| Compound | Space group | Method | Remark | Result |
|---|---|---|---|---|
| Mg₂BeHgZn₂S₆ | #5 | r2SCAN+D4 | - | hole effective mass (harmonic mean over directions) 0.641 m0 |
| GaAl₂As₂Sb | #6 | DFT (r2SCAN) | - | hole effective mass (harmonic mean over directions) 0.206 m0 |
| FrRb₂Ag₃As₂ | #166 | DFT (r2SCAN) | doubtful | hole effective mass (harmonic mean over directions) 0.811 m0 |
| CdAgPO₄ | #82 | HLE17 | doubtful | hole effective mass (harmonic mean over directions) 3.601 m0 |
| Ba2Ag5BiSe5S | Cm | rev-vdW-DF2 | - | hole effective mass (harmonic mean over directions) 0.797 m0 |
| Cd2ICl3 | Cm | rVV10 | - | hole effective mass (harmonic mean over directions) 0.708 m0; Hill shear modulus 9.21 GPa; Hill-averaged Young's modulus 24.12 GPa; Poisson's ratio from the Hill-averaged bulk and shear moduli 0.309 |
| ZrRuFeGe | #216 | r2SCAN+rVV10 | - | hole effective mass (harmonic mean over directions) 0.211 m0 |
| Cs₂Cd₂SnTe₄ | #12 | DFT-PBEsol | - | hole effective mass (harmonic mean over directions) 0.786 m0; Hill shear modulus 12.26 GPa; Hill-averaged Young's modulus 30.86 GPa; Poisson's ratio from the Hill-averaged bulk and shear moduli 0.259; polycrystalline P-wave velocity 2.591 km/s |
| CaGeAs2O8 | C2/m | DFT-PBEsol | doubtful | hole effective mass (harmonic mean over directions) 1.911 m0 |
| Al₂AsSb | #160 | DFT (r2SCAN) | - | hole effective mass (harmonic mean over directions) 0.226 m0 |
| MgCdZn₂Te₄ | #38 | DFT (LDA) | - | hole effective mass (harmonic mean over directions) 0.223 m0 |
| LiTaOsGe | #216 | SCAN | - | hole effective mass (harmonic mean over directions) 0.459 m0 |
| Y₂ZnGeO₆ | #146 | MN15-L | doubtful | hole effective mass (harmonic mean over directions) 1.900 m0 |
| Be₂Sn₂P₃Sb | #5 | LAK | - | hole effective mass (harmonic mean over directions) 0.204 m0 |
| Pb₂Ag₂SeTeF₂ | #99 | DFT-PBEsol | doubtful | hole effective mass (harmonic mean over directions) 0.324 m0 |
| CaCdZnTe₂Se | #5 | DFT (r2SCAN) | - | hole effective mass (harmonic mean over directions) 1.117 m0 |